Computed values

| compound | symmetry | system | functional | magnetization M [μB/atom] |
|---|---|---|---|---|
| AlB2-type CrB₂ | P6/mmm | - | r²SCAN+SOC | 0.67 |
| GdI3 | - | sheet | DFT-r2SCAN | 1.75 |
| SrRuTeO₆ | P3̄1c | - | DFT-HSE06 | 0.22 |
| CoRu₂Sb | Fm3̄m | - | r²SCAN+SOC | 0.57 |